Compound; Space group; System; Theory; Remark; Result
AuBaMg; -; (101)-oriented film, ca. 12 Å thick, in the ordered crystal's own setting, outermost Au sites occupied by Cu; r²SCAN; -; average DOS within approximately ±0.2 eV of the Fermi level 0.739 states/eV per atom
Sc2In3; P4/m; (100) surface, 10.6 Å film; r²SCAN; -; average DOS within approximately ±0.2 eV of the Fermi level 0.806 states/eV per atom
trigonal Ge2Te3; P-31m, trigonal; -; r2SCAN+SOC; -; average DOS within approximately ±0.2 eV of the Fermi level 0.361 states/eV per atom
Ir4Zn5; -; (110)-oriented film, t_film ≈ 11 Å, surface ∥ parent {100}_cubic, outermost Zn → Ga; GGA-PBEsol; -; average DOS within approximately ±0.2 eV of the Fermi level 0.687 states/eV per atom
monoclinic PdTe6V2; C2/m, monoclinic; 2D form, 1L nanosheet; r2SCAN+D3(BJ); -; "average DOS within approximately ±0.2 eV of the Fermi level 0.489 states/eV per atom; electron spin polarization in an energy window around EF 59.12 %; maximum spin magnetic moment on a single atom 1.697 Bohr magnetons"
orthorhombic As3Ba2Ta; Cmcm, orthorhombic; (100) face, 19.2 Å thick film; HSE; doubtful; average DOS within approximately ±0.2 eV of the Fermi level 0.239 states/eV per atom
hexagonal CaInPt2; P63/mmc, hexagonal; (10-10) face, 7.9 Å thick film; mBEEF; doubtful; average DOS within approximately ±0.2 eV of the Fermi level 0.421 states/eV per atom
RhZnSb; F-43m; (110) surface, 12.8 Å film; MVS; -; average DOS within approximately ±0.2 eV of the Fermi level 0.492 states/eV per atom
tetragonal Al5Rh4Ta; P4/mmm, tetragonal; (110) face, 8.3 Å thick film; GGA-PBEsol; -; average DOS within approximately ±0.2 eV of the Fermi level 0.476 states/eV per atom
tetragonal Au3InSb2; I4/mmm, tetragonal; -; GGA-PBEsol; -; average DOS within approximately ±0.2 eV of the Fermi level 0.425 states/eV per atom
monoclinic Ag2AlTe3; Cc, monoclinic; (010) face, 13.3 Å thick film; DFT-LDA; -; average DOS within approximately ±0.2 eV of the Fermi level 0.701 states/eV per atom
rhombohedral Ti; R-3m, rhombohedral; -; HSE; -; "average DOS within approximately ±0.2 eV of the Fermi level 0.703 states/eV per atom; average Fermi velocity 3.837 10⁵ m/s"